compound; symmetry; method; r2SCAN Eg w/o SOC [eV]; lab value
ZnMg₂As₂; Ibam, No. 72; r2SCAN; 0.25; -
C₁₈H₁₂F₄I₂N₂; P1̄, No. 2; r2SCAN; 3.45; -
CaCdP2O7; P-1; r2SCAN; 4.56; -
IrAg₂KCl₆; R3̄, No. 148; r2SCAN; 2.47; -
In₂BiSe₄; P4/nnc, No. 126; r2SCAN; 1.98; -
C₁₄H₁₀F₆N₆; C2/c, No. 15; r2SCAN; 3.43; -
AgRbBr₆; P1̄, No. 2; r2SCAN; 1.23; -
Pd(NO3)2; P21/c; r2SCAN; 1.84; -
Zr₃Cu₂Na₂S₈; C2/m, No. 12; r2SCAN; 0.97; -
Tl₂SiSeS₂; P1̄, No. 2; r2SCAN; 2.05; -
tetragonal tungsten bronze Nb₅Ba₂NaO₁₅; P4bm, No. 100; r2SCAN; 3.04; Nb5Ba2NaO15 (Cmm2): band gap = 3.47 eV (single crystal, indirect, undoped polydomain crystal, grown from Na-poor composition, optical absorption)
Sr₂BaPo₃; P3̄m1, No. 164; r2SCAN; 1.84; -